First-principles data

formula, system, theory, remark, result
single copper atom substituted into the rhodium lattice 1.8 Å beneath the (100) face, -, BEEF-vdW on rescaled rev-vdW-DF2 geometries, the same calculation in rev-vdW-DF2 missed its lab check on pure metals, substitution energy of Cu for Rh relative to bulk Cu and bulk Rh 0.28 eV; ΔE_seg (this site minus the equivalent site at 3.7 Å depth) -0.07 eV
substitutional Zn at a lattice site 4.0 Å below the stepped Mo(321) surface, -, RPBE on rescaled rev-vdW-DF2 geometries, the same calculation in rev-vdW-DF2 missed its lab check on pure metals, substitution energy of Zn for Mo relative to bulk Zn and bulk Mo 0.57 eV
Ru in place of one Si atom in the top plane of the Si-terminated hexagonal MoSi2(10-11) surface, -, r2SCAN+rVV10 on rescaled rev-vdW-DF2 geometries, "the same calculation in rev-vdW-DF2 missed its lab check on pure metals; metastable, as a structure with a displaced host atom lies lower", substitution energy of Ru for Si relative to bulk Ru and bulk Si 1.79 eV; ΔE_seg (this site minus the equivalent site at 4.5 Å depth) -0.50 eV
substitutional Al on the Si site 2.8 Å below the Si/Ti-terminated C54-TiSi2(131) surface, axis convention a < b < c, r2SCAN+rVV10 on rescaled rev-vdW-DF2 geometries, the same calculation in rev-vdW-DF2 missed its lab check on pure metals, substitution energy of Al for Si relative to bulk Al and bulk Si 0.38 eV; ΔE_seg (this site minus the equivalent site at 4.6 Å depth) -0.01 eV